{"compound": "the reaction Mo(CH2CHCH2)Cp(CO)2* → MoCp(CO)2* + CH2CHCH2* on Mo(110) precovered with 4.6 H per nm²", "system": "1.75 nm² cell", "method": "harmonic transition-state theory on RPBE//rev-vdW-DF2", "remark": "only an estimate, as no saddle converged; may be too fast, as any rise to the separated fragments isn't counted", "log₁₀ of the reaction probability per gas-surface collision at 300 °C, without blocking by the layer": 0.0}
{"compound": "reaction Ru(EtCp)2* → Ru(EtCp)* + (EtCp)* on Ru(0001) precovered with 10.1 H per nm²", "system": "1.59 nm² cell", "method": "harmonic transition-state theory on r2SCAN+rVV10//rev-vdW-DF2", "remark": "the same calculation in rev-vdW-DF2 missed its lab check on clean surfaces' barriers; the search may have missed a lower arrangement of the layer; any barrier to entering the layer is left out; DFT didn't follow the whole path; may be too fast, as any rise to the separated fragments isn't counted", "log₁₀ of the reaction probability per gas-surface collision at 300 °C, without blocking by the layer": -3.4}
{"compound": "reaction Ir(EtCp)(cod)* → Ir(cod)* + (EtCp)* on Ir(111) precovered with 5.6 NH per nm²", "system": "1.61 nm² cell, cod: 1,5-cyclooctadiene", "method": "harmonic transition-state theory on RPBE//rev-vdW-DF2", "remark": "the layer has a lower arrangement that the search missed; the layer rearranges into a higher form than its reference, and a lower one may exist; the search may have missed a lower arrangement of the layer; the path may rise further; only an estimate, as no saddle converged; may be too fast, as any rise to the separated fragments isn't counted", "log₁₀ of the reaction probability per gas-surface collision at 300 °C, without blocking by the layer": -34.7}
{"compound": "reaction Rh(acac)(cod)* → Rh(cyclo[CH2CH2CHCHCH2CHCHCH])(acac)* + H* on Rh(111) precovered with 10.2 Si per nm²", "system": "1.57 nm² cell, acac: acetylacetonate, cod: 1,5-cyclooctadiene", "method": "harmonic transition-state theory on r2SCAN+rVV10//rev-vdW-DF2", "remark": "the same calculation in rev-vdW-DF2 missed its lab check on clean surfaces' barriers; the barrier may be far too high, as the path may not begin at the reactant's lowest pose; the surface itself rearranges; only an estimate, as no saddle converged; the slab's lower magnetic state isn't used; may be too fast, as any rise to the separated fragments isn't counted", "log10 of the reactive sticking coefficient at 300 °C": 0.0}
{"compound": "reaction Mo(CO)6* → Mo(CO)5* + CO* on Si-terminated tetragonal MoSi2(112) precovered with 15.7 Si per nm²", "system": "1.65 nm² cell", "method": "harmonic transition-state theory on r2SCAN+rVV10//rev-vdW-DF2", "remark": "the same calculation in rev-vdW-DF2 missed its lab check on clean surfaces' barriers; the barrier may be far too high, as the path may not begin at the reactant's lowest pose; the surface itself rearranges; the layer rearranges into a lower form than its reference; the search may have missed a lower arrangement of the layer; the layer is metastable; the barrier may be far too high, as the top wasn't joined to the reactant; no saddle, as the path falls straight to the products", "log10 of the reactive sticking coefficient at 300 °C": 0.0}
{"compound": "reaction Ti(CH3CH(CH3)O)4* → Ti(CH3CH(CH3)O)3(CH3C(CH3)O)* + H* on Al-terminated Al3Ti(110) precovered with 5.9 CH3 per nm²", "system": "1.87 nm² cell", "method": "harmonic transition-state theory on r2SCAN+rVV10//rev-vdW-DF2", "remark": "the same calculation in rev-vdW-DF2 missed its lab check on clean surfaces' barriers; the barrier may be too low, as DFT didn't follow the whole path; may be too fast, as any rise to the separated fragments isn't counted", "log₁₀ of the reaction probability per gas-surface collision at 300 °C, without blocking by the layer": -16.2}
{"compound": "reaction HCl* → Cl* + H* on Si-terminated CoSi2(111) precovered with 2.0 Co(Cp) per nm²", "system": "1.49 nm² cell", "method": "harmonic transition-state theory on rev-vdW-DF2", "remark": "this method missed its lab check on clean surfaces' barriers; the barrier may be too low, as DFT didn't follow the whole path; any barrier to entering the layer is left out", "log₁₀ of the reaction probability per gas-surface collision at 300 °C, without blocking by the layer": 0.0}
{"compound": "reaction Ni(CO)4* → Ni(CO)3* + CO* on Al/Ni-terminated NiAl(110) precovered with 2.1 C2H5 per nm²", "system": "0.94 nm² cell", "method": "harmonic transition-state theory on optB88-vdW//rev-vdW-DF2", "remark": "the same calculation in rev-vdW-DF2 missed its lab check on clean surfaces' barriers; no saddle was found on the path; may be too fast, as any rise to the separated fragments isn't counted", "log₁₀ of the reaction probability per gas-surface collision at 300 °C, without blocking by the layer": 0.0}
{"compound": "reaction Cu(iPr-amd)* → Cu(CH3CH(CH2)NC(CH3)NCH(CH3)CH3)* + H* on Al-terminated θ-CuAl2(001) precovered with 21.9 Cu per nm²", "system": "1.83 nm² cell, iPr-amd: N,N'-diisopropylacetamidinate", "method": "harmonic transition-state theory on rev-vdW-DF2", "remark": "this method missed its lab check on clean surfaces' barriers; the surface itself rearranges; counts from the reactant's rearranged layer; the top may be too high, as its layer is in a higher form than the reactant's; the layer is metastable; may be too fast, as any rise to the separated fragments isn't counted", "log10 of the reactive sticking coefficient at 300 °C": 0.0}